| Formula | Symmetry | Case | Functional | Atomic volume [Å^3/atom] |
|---|---|---|---|---|
| tetragonal sodium borohydride | #137 | - | AM05 | 9.3 |
| Hf2PbBaO6 | #123 | - | DFT (PBEsol) | 14.2 |
| ZnCdSe2 | #160 | biaxial ε∥ = -1%, (0001) plane | DFT (LDA) | 24.1 |
| NbTiN2 | #166 | - | PET-OMAD-S (machine-learned potential) | 9.9 |